DFT results

Formula	Space group	System	Theory	Result
orthorhombic Ho4C2As	Cmcm, orthorhombic	-	DFT-r2SCAN	⟨σ_abs⟩/V over the 400–700 nm band for a small sphere in H₂O 11.8 μm² per μm³
Tl2SeCl6	Fm-3m	(111) surface	DFT-r2SCAN	γ_surf 0.07 J/m2